Calculated properties

vdW-DF-C09 gives hexagonal BaAs (P6_3/mmc) a computed bandgap of 0.00 eV.

revTPSS predicts that tetragonal WNbO4 (I4_1md) (cell parameters taken from WVO4) has a computed bandgap of 0.00 eV.

LAK gives tetragonal KSrBi (P4/nmm) a computed bandgap of 0.81 eV.

vdW-DF-C09 gives rhombohedral SiGe4 (R-3m) (under biaxial strain of -2% in the (11-20) plane) (remark: doubtful: the gap is so narrow that the bands may be crossed or inverted) a computed bandgap of 0.13 eV. Experimentally, unstrained Ge0.8Si0.2 (alloy, Fd-3m) has a band gap of 0.86 eV (single crystal).

rSCAN predicts that Cu2GaScO4 (P-3m1) has a computed bandgap of 1.34 eV.

hybrid DFT (HSE06) predicts that tetragonal PdSi2 (I4/mmm) has a computed bandgap of 0.00 eV.

GLLB-SC predicts that monoclinic Pb3CdSeTe3 (Cm) (under biaxial strain of +1% in the (001) plane) has a computed bandgap of 1.19 eV.

M06-HF predicts that orthorhombic Cu2ZnSnS4 (Pmn2_1) (under biaxial strain of +2.4% in the (010) plane) has a computed bandgap of 7.11 eV.

DFT (LDA) gives BaTiRuO6 (P-31m) (at 3 GPa) a computed bandgap of 0.00 eV.

HSEsol gives trigonal Hf3S5Te (P3m1) (under biaxial strain of +3.6% in the (0001) plane, other dimensions fixed) a computed bandgap of 0.30 eV.

LDA+SOC gives cubic Ru3Ge (Fm-3m) a computed bandgap of 0.00 eV.

WC predicts that Pd2MnGa (Fm-3m) (at 20 GPa) has a computed bandgap of 0.00 eV.

DFT (r2SCAN) predicts that Rb2WClI2Br3 (Fmm2) has a computed bandgap of 0.00 eV.

DFT (r2SCAN) predicts that rhombohedral AgInSTe (R3m) has a computed bandgap of 0.00 eV.

DFT (r2SCAN) predicts that tetragonal AlW8 (I4/mmm) has a computed bandgap of 0.00 eV.

PBE0 predicts that orthorhombic OsS2 (Pnnm) has a computed bandgap of 1.51 eV. In experiments on OsS2 (Pa-3), the optical gap is 2.0 eV (300 K, direct).

hybrid DFT (HSE06) gives monoclinic La3AuO6 (P2/m) a computed bandgap of 3.32 eV.

DD-r2SCANH gives trigonal CdAg2C2O6 (P-3) a computed bandgap of 4.62 eV.

HSE06@PBE gives monoclinic Hf2MoWO10 (Pm) a computed bandgap of 2.62 eV.

r2SCAN+D3(BJ)-ATM predicts that C10Br8 (P21/c) has a computed bandgap of 2.09 eV.

HSE03 predicts that In12C2P3N (P1) (+1.2% biaxial strain in the (001) plane) has a computed bandgap of 0.00 eV.

GFN1-xTB (tight binding) predicts that 1T-NbS2 (-1.2% strain applied along the [1-100] axis) has a computed bandgap of 0.00 eV. When unstrained NbS2 (2H, P63/mmc) is measured, the band gap is 0 eV (a metal, no gap).

DFT (r2SCAN) gives rhombohedral In3Ga3PAs5 (R3) (+1% strain applied along the [0001] axis) (remark: doubtful: the gap is so narrow that the bands may be crossed or inverted) a computed bandgap of 0.08 eV.

r2SCAN+D3(BJ)-ATM predicts that S (I4/mmm) has a computed bandgap of 0.00 eV. In experiments on S (Fddd), the band gap is 2.5 eV.

r2SCAN+D3(BJ) gives C14H14B2N2O12Pt (P-1) (at 4.5 GPa) a computed bandgap of 1.49 eV.

HISS gives cubic Ca3ZnO (Pm-3m) (under biaxial strain of -2% in the (110) plane) a computed bandgap of 0.00 eV.

optB88-vdW gives tetragonal Y2InGa2N5 (I4mm) (cell parameters taken from Sc2InGa2N5) a computed bandgap of 0.30 eV.

hybrid DFT (HSE06) gives higher manganese silicide Mn4Si7 (-0.8% strain applied along the [001] axis) a computed bandgap of 1.51 eV. Experiment gives unstrained Mn4Si7 (P-4c2) a band gap of 0.6 eV (from intrinsic conduction above 500 C, compositions MnSi1.73 to MnSi1.75).

hybrid DFT (HSE06) predicts that tetragonal CuCd2GaS4 (I-42m) has a computed bandgap of 1.93 eV.

PBEsol+SOC gives tetragonal CoNi12Li3 (P4/mmm) a computed bandgap of 0.00 eV.

hybrid DFT (HSE06) gives cubic Ti3GaC (Pm-3m) (under biaxial strain of +3% in the (001) plane) a computed bandgap of 0.00 eV.

PBEsol+DMFT predicts that orthorhombic SrPdFeAs2 (F222) (+0.8% strain applied along the [001] axis) has a computed bandgap of 0.00 eV.